Compound  Space group  System  Theory  Remark  E_form [eV]
LaRuRhAs2  I-4m2  neutral Rh vacancy, 25-atom cell, from the pure elements  PBEsol  -  0.83
Mg3RhPt2In3 intermetallic  No. 157  neutral antisite In on the Pt sublattice, 54-atom cell, from the pure elements  rev-vdW-DF2  doubtful: it includes the strain energy of another functional's geometry  1.40
Sc3NiGa3Si2 (scandium nickel gallium silicide)  No. 157  neutral Sc vacancy, 27-atom cell, from the pure elements  TM  doubtful: it includes the strain energy of another functional's geometry  3.14
MoTi2C2Si  No. 187  neutral Ti vacancy (3-fold site), 48-atom cell, from the pure elements  HSE06  doubtful: it includes the strain energy of another functional's geometry  5.36